Formula; System; Theory; Remark; Stable charge with the Fermi level at the VBM of β-Ga2O3 [e]; Stable charge with the Fermi level at the CBM of β-Ga2O3 [e]
V_O–H complex near the a-SiO2/β-Ga2O3(-201) interface; 1.0 Å from interface 1 on the β-Ga2O3 side; TASK; "one site in one model; shallow levels aren't counted; the passivant doesn't stay bonded at the defect; a nearby site is lower; a lower state of another sort isn't counted; includes a wider rearrangement of the stack; its depth differs with its charge"; 3; -1